[B2GP-PLYP-D3(BJ)//ωB97X-D3(BJ)] vapor-phase Rh(OH)3 splitting into neutral Rh(OH)2 and OH fragments (remark: not checked against measurements): dissociation energy at 0 K = 2.87 eV
[B3LYP-D4/C-PCM] intermediate in the aqueous cleavage of the Si-F bond of Si(SiH3)3-F (a cluster model of silicon after a halogen's etch) by H3PO4, 3 further explicit waters, etchant at 1 mol/L, associative path; at this point: adduct: r(Si–F_leaving) = 1.717 Å, d(Si–O) of the new bond = 2.419 Å, new bond–leaving group bond angle = 175 deg
[r2SCAN+rVV10] antipolar orthorhombic (Pbca) Hf0.5Zr0.5O2 with Sm on 18.8% of the cation sites and compensating vacancies on 4.69% of the O sites, stress-free, one quasi-random Hf13Zr13Sm6O61 cell (remark: the antipolar phase is strongly distorted): Q_Bader(Sm), mean = 2.20 e, Q_Bader(Hf), mean = 2.72 e, Q_Bader(Zr), mean = 2.68 e, Q_Bader(O), mean = -1.37 e
[HSE] calcium-doped HfO2 in the polar Pca2_1 phase, Ca on 3.12% of cation sites with compensating V_O on 1.56% of O sites, stress-free, one quasi-random Hf31CaO63 cell (remark: not checked against measurements): computed bandgap (counting any defect levels) = 5.3 eV
[GGA-PBEsol] the W-terminated WC-type WC(0001) / hcp Ru(0001) junction, listed from the bottom up, matched at 13:16 surface cells, strained by up to 1.5%, each crystal's close-packed rows turned from the last one's by 14° (remark: the same calculation in r2SCAN missed its lab check; an idealized interface): interfacial work of adhesion between the WC underlayer and the Ru overlayer = 5.35 J m⁻²
[ωB97M-V/SMD//B3LYP-D4] aqueous cleavage of the Si-O bond of SiH-O at a corner of the cage Si4O6, whose other corners bear H (a cluster model of hydrogen silsesquioxane) by water (helped by H3PO4), 3 further explicit waters, etchant at 1 mol/L, associative path (remark: this method missed its lab check; a lower path may exist): gas-phase electronic energy component of the Gibbs free energy of activation at 25 °C = -10.9 kJ mol⁻¹, continuum solvation contribution to ΔG‡ at 25 °C = 1.9 kJ mol⁻¹, vibrational zero-point term in the activation Gibbs energy at T = 25 °C = 7.7 kJ mol⁻¹, thermal enthalpy contribution to ΔG‡ at 25 °C = 0.4 kJ mol⁻¹, activation entropy term −TΔS‡ at 25 °C = 56.3 kJ mol⁻¹
[PBE0-D3(BJ)//ωB97X-D3(BJ)] gas-phase dissociation Se(NEtMe)(OH) → Se(NEtMe) + OH (remark: not checked against measurements): dissociation energy at 0 K = 2.49 eV
[transition-state theory on optB88-vdW//r2SCAN+rVV10] a-Ta2O5 (4.7 OH/nm²), bis(ethylcyclopentadienyl)ruthenium adsorbed on a full inhibitor layer of bis(dimethylamino)dimethylsilane (bound by SiMe2(NMe2)2 + H* → SiC4H12N* + C2H7N; 3.1 per nm²), less one molecule per cell,, 1.27 nm² cell (remark: not checked against measurements; one patch of a glass that a learned potential made; the slab has a lower form; with estimated vibrations): Arrhenius Ea for molecular desorption at 250 °C = 0.86 eV, lg(k_des/s⁻¹), molecular desorption, T = 150 °C = 7.9, lg(k_des/s⁻¹), molecular desorption, T = 250 °C = 9.9, lg(k_des/s⁻¹), molecular desorption, T = 350 °C = 11.2
[r2SCAN-D4/SMD//B3LYP-D4] H3PO4-mediated hydrolytic scission of the Si–O bond in aqueous Si(OH)3-OZr(OH)3 (a molecular model of zirconium silicate), 3 further explicit waters, etchant at 1 mol/L, associative path (remark: this method missed its lab check; the change with temperature is unreliable; the metal has fewer neighbors than in many solids, so may react far more easily than its film; the metal may hold too few waters; forms with a further bridge, which can be much lower, were left out): log₁₀(k_TST/s⁻¹) per bond (80 °C, [etchant] = 1 M) = 0.0, log₁₀(k_TST/s⁻¹) per bond (160 °C, [etchant] = 1 M) = 2.1
[PW6B95-D3(BJ)//ωB97X-D3(BJ)] NbCl5 + SiH2Cl2 → Nb(SiHCl2)Cl4 + HCl (silylation, gas phase) (remark: not checked against measurements): ΔrH(298 K) = 82.4 kJ mol⁻¹
[PBEsol on r2SCAN+rVV10 geometries] rutile TiO2 codoped with 1 In_Ti and 1 F_O per 8 f.u., lowest arrangement found, stress-free, space group Cm, the ideal rutile cell's axes a ≤ b (remark: this method missed its lab check): optical relative permittivity parallel to a = 6.45, relative permittivity at optical frequencies for E ∥ b = 6.45, clamped-ion dielectric constant in the c direction = 7.29
[optB88-vdW//rev-vdW-DF2] the reaction AlH2(Cp)* → AlH2* + (Cp)* on Al/Sc-terminated Al3Sc(111) (remark: the same calculation in rev-vdW-DF2 missed its lab check): forward barrier Ea,fwd, referenced to the adsorbed reactant = 0.14 eV, transition-state level on the energy profile, with the gas-phase reactant as zero = -1.63 eV
[r2SCAN with semicore states] underdense amorphous InGaZnO4 of density 4.75 g/cm³, O atom (bonded to 1 In and 3 Zn at 1.98 to 2.14 Å), defect-free, quenched sample 8 (remark: such values missed their lab check; a learned potential made the glass): ¹⁷O QCC (C_Q) = 3.27 MHz
[rev-vdW-DF2//r2SCAN+rVV10] hydroxylated ZrO2(-111) in the monoclinic phase, with 4.5 bridging OH/nm², tetrakis(dimethylamido)hafnium adsorbed on a full inhibitor layer of acetylacetone (enol) (bound by Hacac + OH* → C5H7O2* + H2O; 3.0 per nm²), 1.33 nm² cell (remark: not checked against measurements): E_ads of the molecule (negative = bound) = -0.50 eV
[RPBE//rev-vdW-DF2] cyclo[CH2CHCHCHCHCH] adsorbed on Si-terminated C49-TiSi2(021) (axes a < c < b) (remark: the same calculation in rev-vdW-DF2 missed its lab check; the surface itself rearranges): E_form using CH4 gas and H2 gas as references = 7.84 eV
[RPBE//rev-vdW-DF2] PF3 adsorbed on the Si-terminated NiSi2(111) surface (remark: the same calculation in rev-vdW-DF2 missed its lab check): adsorption energy (negative values indicate binding) = 0.14 eV, reaction energy to form it from the gases HF, PH3 and H2 = -0.87 eV